Computed values

[LDA] monoclinic (P21/c) Hf0.5Zr0.5O2 with Sc on 6.25% of the cation sites and Ta on 6.25% of the cation sites, stress-free, one quasi-random Hf14Zr14Sc2Ta2O64 cell: mean static dielectric constant at fixed strain = 18.8, lowest principal static κ at fixed strain = 15.3, intermediate principal static dielectric constant (strain-clamped) = 19.6, maximum principal value of the clamped static dielectric tensor (constant strain) = 21.6
[r2SCAN+rVV10] amorphous Al2SiO5, reaction Al-O + H2O → Al-OH + H-O of one molecule with one Al-O bond, at one 1.8 Å bond picked as typical, with the attacked Al bonded to 4 O, and the leaving O to 3 Al at angles of 123° and 127° to the bond (remark: a learned potential made the glass; other bonds change too; the attacked bond doesn't fully break): zero-point vibrational energy (ZPVE) correction to the saddle-point energy relative to the free molecule and the gas-free glass = 0.05 eV, ΔZPE of reaction (vs. free molecule + bare glass) = 0.14 eV
[ωB97X-D3(BJ)] the reactant complex of the gas-phase reaction MoO2Br2 + cyclo[OSiH2OSiH2OSiH2OSiH2] → MoO2(OSiH2OSiH2OSiH2OSiH2Br)Br, singlet; second reactant: a molecular model of a siloxane ring of four Si; surface modeled: silica: entropy difference ΔS vs. free reactants (298 K, 1 bar) = -188.6 J/(mol K), overall charge on the first reactant's atoms by Hirshfeld (stockholder) partitioning = 0.08 e
[RPBE//r2SCAN+rVV10] α-cristobalite SiO2(101) surface with 4.9 single silanols/nm², etch step (*O)SiF3 + PF5(g) → *OPF4 + SiF4(g) (PF5 breaking the last Si-O back bond; once the site has reacted with 2 HF), cell area 1.63 nm² (remark: r2SCAN+rVV10 missed its lab check on barriers): E(TS) − E(adsorbed reactants) = 3.34 eV, ΔE‡ measured from the separated reactants = 3.56 eV, energy barrier for the back reaction from the adsorbed product complex = 3.44 eV, overall Ea (max. rise from any state to a later one, incl. desorption) = 3.56 eV
[B2GP-PLYP-D3(BJ)//ωB97X-D3(BJ)] dissociative electron attachment to gas-phase AlCl2(SH) producing AlCl2⁻ and SH (remark: not checked against measurements): thermodynamic threshold energy at 0 K = 1.68 eV
[r2SCAN ΔSCF] In-Zn-O in the amorphous phase (In:Zn at. ratio 1:3), O atom (neighbours Zn at 1.89 Å (which has 4 O), Zn at 2.07 Å (5 O), In at 2.10 Å (6 O), In at 2.42 Å (6 O); 2.61 Å from the defect) at interstitial H (charge -1; as H on metal; nearest metals Zn at 1.6 Å, Zn at 1.9 Å, In at 2.9 Å, Zn at 3.0 Å and Zn at 3.0 Å) (remark: not checked against measurements; a learned potential made the glass; usually not the lowest form at this charge; without the cell's charged background, about 0.2 eV higher per unit of positive charge): O 1s chemical shift in binding energy, referenced to the average of all O sites in the defect-free film = -0.73 eV
[r2SCAN] oxygen vacancy (V_O) in the vicinity of the Al2O3/Si(001) interface, 0.2 Å into the amorphous Al2O3 from interface 1, the upper (001) face of Si against Al2O3 (remark: one site in one model; shallow levels aren't counted): stable charge q for EV ≤ EF ≤ EC of Si = 0.00 e
[CCSD(T)//ωB97X-D3(BJ)] gas-phase dissociative ionization e⁻ + Y(MeCp) → Y + MeCp⁺ + 2 e⁻ (remark: not checked against measurements; a ground state's spin is unsure; an atom's spin-orbit lowering may be too small): thermodynamic threshold energy at 0 K = 12.29 eV